First-principles data

r2SCAN+rVV10 gives rhombohedral Co₂Ni₃Pt₅Si₅ in R3m (remark: doubtful: it includes the strain energy of another functional's geometry) an enthalpy of formation of -0.1 eV atom⁻¹. DFT-r2SCAN gives tetragonal Nb₅V₄ in I4/mmm a D(E) averaged from about 0.2 eV below to about 0.2 eV above E_F of 1.466 states/eV per atom.